DFT results

Calculations on CH2CHCH on the mixed hafnium/nitrogen-terminated HfN (100) surface with rev-vdW-DF2 yield a nearest surface Hf distance from adsorbate C of 2.36 Å, a r_max(C–H), adsorbate-internal bonds of 1.11 Å and a maximum C-C bond length within the adsorbate of 1.47 Å.
With r2SCAN+rVV10, we obtain for CoCp2 adsorbed on hydroxylated monoclinic HfO2(-111), with 2.3 terminal OH and 2.3 bridging OH per nm² (coverage 0.76 per nm², intact) a minimum C-Hf distance between adsorbate C and surface Hf of 2.69 Å, a largest change in Co-C bond length on adsorption of 0.102 Å and a largest Δd(C-C) on adsorption of 0.034 Å.